Y3Al2InN6 [C2/m] was studied in r2SCAN+D3(BJ)-ATM, where its lowest q = 0 optical phonon frequency ν_opt (minus sign if imaginary) equals -320.8 cm^-1, its direction-averaged optical dielectric constant equals 7.452 and its long-wavelength refractive index n∞ averaged over polarisation directions equals 2.730.
Mg5VO6 [C2/m] was studied in DFT (r2SCAN), where its lowest q = 0 optical phonon frequency ν_opt (minus sign if imaginary) equals 269.0 cm^-1.
Within DFT (r2SCAN), Zn2GeSiSbP3 [P1] (on the lattice of Zn2SnSiSbP3) is found to have a lowest q = 0 optical phonon frequency ν_opt (minus sign if imaginary) of 89.22 cm^-1.
Within DFT-PBEsol, Ti3GaC [Cmcm] (-2.4% uniaxial strain along [001]) is found to have a lowest q = 0 optical phonon frequency ν_opt (minus sign if imaginary) of 139.2 cm^-1.